Calculated properties

hexagonal boron nitride, Re dopant on a B site (Re_{B}) by r2SCAN+rVV10 → dNN(Re–N) at q = -1 1.98 angstrom, distance of the Re atom from the lattice site, charge -1 1.46 angstrom
wurtzite AlN (space group P63mc), Re on Al's site by DD-RSH-CAM → dNN(Re–N) at q = +1 1.91 angstrom, distance of the Re atom from the lattice site, charge +1 0.26 angstrom, dNN(Re–N) at q = 0 1.99 angstrom, distance of the Re atom from the lattice site, charge 0 0.37 angstrom, dNN(Re–N) at q = -1 2.11 angstrom, distance of the Re atom from the lattice site, charge -1 0.11 angstrom
α-silicon nitride, Re dopant on a Si site (Re_{Si}), 6c Wyckoff site, 4 N neighbors, mean distance 1.74 Å by r2SCAN meta-GGA → dNN(Re–N) at q = +2 1.86 angstrom, distance of the Re atom from the lattice site, charge +2 0.15 angstrom, dNN(Re–N) at q = +1 1.89 angstrom, distance of the Re atom from the lattice site, charge +1 0.22 angstrom, dNN(Re–N) at q = 0 1.91 angstrom, distance of the Re atom from the lattice site, charge 0 0.34 angstrom
Re-on-Zr defect in suspended monolayer β-ZrNCl by HSE06 hybrid DFT (remark: r2SCAN+rVV10 and HSE06 give different structures; such sites, shapes and spins missed their lab check) → minimum Re–N distance for defect charge 0 2.07 angstrom, Bader charge on Re (q = 0) 1.82 e